First-principles data

formula, space group, case, functional, remark, result
ordered Al0.2Sc0.8N, "I4/m, tetragonal", -, GGA-PBEsol, -, G_VRH 161.0 GPa; E_Hill 387.5 GPa; second-order elastic constant C11 421.7 GPa; second-order elastic constant C12 120.0 GPa; second-order elastic constant C13 116.6 GPa
Mn2AlZn, "P4/mmm, tetragonal", -, SevenNet-0 (machine-learned potential), -, "second-order elastic constant C44 77.79 GPa; Hill-averaged Poisson ratio 0.371; speed of sound (longitudinal, polycrystalline) 4.614 km s⁻¹; speed of sound (shear waves, polycrystal) 2.090 km s⁻¹; Debye temperature derived from elastic moduli 294.6 K"
In6S2OSe6, "Imm2, orthorhombic", -, GGA-PBEsol, -, cell volume per atom 27 Å^3/atom
Mg2Au2Ga, Immm, +2% biaxial strain in the (010) plane, PET-MAD-S 1.6 (machine-learned potential), -, cell volume per atom 19 Å^3/atom
Fe4N3, "I4/mmm, tetragonal", treated as non-magnetic, rMS-RPBEl, -, "near-Fermi-level density of states (DOS, window half-width ≈ 0.4 eV) 1.469 states/eV per atom"
Sn4PbSe5, "I4/m, tetragonal", uniaxial strain ε = +2.4% along [100], GGA-PBEsol, -, cell volume per atom 27 Å^3/atom
Fe9Al8In4, "P1, triclinic", "under biaxial strain of +2.25% in the (100) plane, other dimensions fixed", HSE06, -, calculated VBM–CBM gap 0.0 eV
MgScNO, "Pbcm, orthorhombic", -, GGA-PBEsol, -, lowest optical phonon frequency at Γ (imaginary shown as negative) 115.6 cm^-1
Ag2ScAlO4, R-3m, -, mBJ, -, average electron effective mass 0.61 m0
WHfSiGe3, "C2, monoclinic", -, optB86b-vdW, doubtful: it includes the strain energy of another functional's geometry, enthalpy of formation -0.2 eV/atom
Co6HfTaTiSi6, "Fmm2, orthorhombic", -, HSE06, -, cell volume per atom 13 Å^3/atom
MgCdHgS3, "C2221, orthorhombic", -, r²SCAN, -, lattice parameter along the a axis 5.829 Å; unit cell dimension b 17.38 Å; unit-cell edge length c 5.837 Å; mass per unit volume 4.868 g cm⁻³; ⟨d_NN⟩ 2.481 Å
C12H16CdN2S8, "C2/m, monoclinic", (010) in-plane biaxial strain of +1.6%, rVV10, -, cell volume per atom 14 Å^3/atom
FeCo5Ga4, "P4/mmm, tetragonal", (100) in-plane biaxial strain of -0.8%, r²SCAN, -, calculated VBM–CBM gap 0.0 eV
CdGa2S2Se2, "P1, triclinic", same cell size and shape as MnGa2S2Se2, LC-ωPBE, -, bulk modulus 51 GPa
Ba2CoF6, "I4/mmm, tetragonal", -, GGA-PBEsol, -, "near-Fermi-level density of states (DOS, window half-width ≈ 0.2 eV) 0.585 states/eV per atom; spin polarization near E_F -100 %; largest on-site spin moment 2.663 μ_B"
LaAgO3, "Ama2, orthorhombic", -, SevenNet-l3i5 (machine-learned potential), -, cell volume per atom 15 Å^3/atom
Ru3In2B2, "Cmmm, orthorhombic", -, optB88-vdW, -, enthalpy of formation 0.0 eV/atom
C2H5N3S3, "Cc, monoclinic", -, LDA, -, calculated VBM–CBM gap 1.6 eV
CrC2, "P6/mmm, hexagonal", same cell size and shape as CrB2, PBEsol+SOC, -, calculated VBM–CBM gap 0.0 eV
Ta2MoIr8Ni, "P3m1, trigonal", -, GGA-PBEsol, -, calculated VBM–CBM gap 0.0 eV
CuAlSSe, "I212121, orthorhombic", (010) in-plane biaxial strain of +2%, GGA-PBEsol, doubtful: it relaxed to a cell whose proportions differ from the given one's by over 8%, calculated VBM–CBM gap 1.2 eV
orthorhombic perovskite BiInO3, "Pna21, orthorhombic", (100) in-plane biaxial strain of +2.25%, mTASK, -, calculated VBM–CBM gap 4.4 eV
HfZr3Sb2P2, "P3m1, trigonal", (10-10) in-plane biaxial strain of -1.5%, vdW-DF, -, "near-Fermi-level density of states (DOS, window half-width ≈ 0.2 eV) 0.254 states/eV per atom"